Within LAK + Landauer transport, boron at a coherent Σ3 (111)[1-10] twin boundary in face-centered cubic rhodium (interstitial, 1.33 solute atoms per nm²) (remark: the same calculation in r2SCAN missed its lab check on pure metals' clean boundaries; the solute hardly binds there; the solute's site lies off the boundary plane; may not be converged) is found to have a RA_doped − RA_clean of 0.0264 fΩ m², a resistance–area product (RA) of 0.0936 fΩ m², an average electron reflection coefficient of 17.3 % and a Landauer G/A of 1.849 ×10¹⁵ S/m².
Within LAK + Landauer transport, P at the symmetric tilt GB in hcp Ru with boundary plane (11-21) and tilt axis [1-100] (substituting for Ru, 2.39 solute atoms per nm²) (remark: the same calculation in r2SCAN missed its lab check on pure metals' clean boundaries; may not be converged) is found to have a RA_doped − RA_clean of 0.216 fΩ m², a resistance–area product (RA) of 0.614 fΩ m², an average electron reflection coefficient of 49.1 % and a Landauer G/A of 0.7995 ×10¹⁵ S/m².